First-principles data

| crystal | symmetry | theory | result |
|---|---|---|---|
| CeOs2 | Fd-3m | r²SCAN | interband imaginary permittivity ε″ at 0.5 eV 132; interband imaginary permittivity ε″ at 0.75 eV 99; interband imaginary permittivity ε″ at 1 eV 97; interband imaginary permittivity ε″ at 1.25 eV 54; interband imaginary permittivity ε″ at 1.5 eV 46; interband imaginary permittivity ε″ at 2 eV 24 |
| TaIr | Pmma | r²SCAN | interband imaginary permittivity ε″ at 3 eV 22; interband imaginary permittivity ε″ at 5 eV 15 |
| Ga3Pt4Sc2 | C2/m | r²SCAN | interband imaginary permittivity ε″ at 0.5 eV 41; interband imaginary permittivity ε″ at 0.75 eV 46; interband imaginary permittivity ε″ at 1 eV 37; interband imaginary permittivity ε″ at 1.25 eV 32; interband imaginary permittivity ε″ at 1.5 eV 29; interband imaginary permittivity ε″ at 2 eV 19 |
| ZnPt6Rh | P4/mmm | r²SCAN | interband imaginary permittivity ε″ at 0.5 eV 101; interband imaginary permittivity ε″ at 0.75 eV 66; interband imaginary permittivity ε″ at 1 eV 55; interband imaginary permittivity ε″ at 1.25 eV 55; interband imaginary permittivity ε″ at 1.5 eV 45; interband imaginary permittivity ε″ at 2 eV 26 |
| Al2Rh2La | I4/mmm | r²SCAN | interband imaginary permittivity ε″ at 3 eV 12; interband imaginary permittivity ε″ at 5 eV 5.7 |
| V4C3 | Cmmm | r²SCAN | interband imaginary permittivity ε″ at 0.5 eV 63; interband imaginary permittivity ε″ at 0.75 eV 47; interband imaginary permittivity ε″ at 1 eV 31; interband imaginary permittivity ε″ at 1.25 eV 29; interband imaginary permittivity ε″ at 1.5 eV 29; interband imaginary permittivity ε″ at 2 eV 25 |
| RhLaAs | P-6m2 | r²SCAN | interband imaginary permittivity ε″ at 0.5 eV 5.6; interband imaginary permittivity ε″ at 0.75 eV 32; interband imaginary permittivity ε″ at 1 eV 5.6; interband imaginary permittivity ε″ at 1.25 eV 23; interband imaginary permittivity ε″ at 1.5 eV 19; interband imaginary permittivity ε″ at 2 eV 18 |
| Au2TiMg | Fm-3m | r²SCAN | interband imaginary permittivity ε″ at 3 eV 11; interband imaginary permittivity ε″ at 5 eV 9.3 |